Computed values

* marcasite-type nickel diantimonide, (010) surface, 9.6 Å thick layer: r2SCAN electron work function 4.68 eV
* PdTa2S4Se2 (Cm): PET-MAD-S 1.6 (machine-learned potential) (remark: doubtful: it includes the strain energy of another functional's geometry) E_f -0.92 eV/atom
* Pd3BiSbSe2 (C2/m): PBE atomic volume 22.0 Å³ per atom
* zirconium nitride (ZrN) (P6_3/mmc), P dopant on a N site (P_{N}), doped with 5.56% phosphorus: PBE density of states within about 0.4 eV of the Fermi energy 0.279 states/eV per atom